First-principles data

At the DFT-PBEsol level, the coincidence interface of B20 CoSi(001) with TiN(001) (4:9 coincidence cell, rotation angle 0°, TiN strained by -2.4% and -2.4%) (remark: not checked against measurements; an idealized interface; the interface was relaxed in a higher electronic state; its electronic or magnetic state is unsure) shows a work of separation on the CoSi side of the interface, with the CoSi interfacial layer left behind of 3.21 J m⁻².